crystal; theory; remark; result
Fm-3m KF(100) on R-3m KDyS2(10-14); r2SCAN+rVV10 with HSE06 band edges; 4f levels left out; "valence offset (film less substrate) -4.77 eV; conduction offset (film less substrate) 0.470 eV"
P-3m1 ZrS2(0001) on F-43m AlP(110); r2SCAN+rVV10 with HSE06 band edges; -; "valence offset (film less substrate) -0.462 eV; conduction offset (film less substrate) -1.06 eV"
P63/mmc Os(10-11) on P63mc AlN(11-20); r2SCAN+rVV10 with HSE06 band edges; this method failed a lab check: a barrier's change between two metals on one substrate; "electron barrier 3.08 eV; hole barrier 2.57 eV"
Pm-3m KMgF3(100) on Pm-3m SrTiO3(100); r2SCAN+rVV10; -; "work of separation 1.94 J/m²; shortest distance across 1.98 Å; interface dipole 0.885 eV"
BiClTe on GaS; r2SCAN+rVV10 with HSE06 band edges; this method failed a lab check: barrier for holes; hole barrier from the lower sheet into the upper -0.860 eV
P42/mnm ZnF2(110) on Pbam Ca2SnO4(101); r2SCAN+rVV10; -; "work of separation 1.09 J/m²; shortest distance across 1.88 Å; interface dipole 1.11 eV"
Cs (100) on TiN (100); r2SCAN+rVV10; -; "work of separation 0.342 J/m²; shortest distance across 3.28 Å; contact potential -0.719 eV"
Mo2C (010) on c-BN (110); r2SCAN+rVV10; -; "shortest distance across 1.74 Å; interface dipole -1.04 eV"